Simulation summary

crystal; space group; system; functional; result
orthorhombic Zr3Ni4Ge4; #71; +2.4% biaxial strain in (001), no Poisson relaxation; r²SCAN; "mean nearest-neighbour (NN) spacing 2.522 Å; minimum first-shell distance around Ge 2.407 Å; longest Ge–X distance (X = first-shell neighbor) 2.922 Å"
trigonal LiNbO3; -; +2.25% shear, axes [0001] and [11-20]; HSE06; "mean nearest-neighbour (NN) spacing 1.899 Å; minimum first-shell distance around Li 2.032 Å; longest Li–X distance (X = first-shell neighbor) 2.242 Å"
monoclinic Co3AgCu4; #8; +2.25% shear, axes [100] and [010]; r²SCAN; "mean nearest-neighbour (NN) spacing 2.448 Å; minimum first-shell distance around Co 2.348 Å; longest Co–X distance (X = first-shell neighbor) 2.792 Å"
cubic KBaAs; #216; at the lattice parameters of KBaSb; HSE06; "mean nearest-neighbour (NN) spacing 3.569 Å; mean As-site bond distance (CN = 8) 3.569 Å"